r2SCAN meta-GGA predicts that CrGa2Sb2 in Ibam has a Vzz(Cr) of -2.58 ×10²¹ V/m², a Cr quadrupolar asymmetry parameter ηQ of 0.13, a magnitude of the Cr quadrupole coupling constant of 9.35 MHz, a frequency of the uppermost Cr NQR line of 4.69 MHz, a Vzz(Ga) of -5.67 ×10²¹ V/m² and a Ga quadrupolar asymmetry parameter ηQ of 0.07.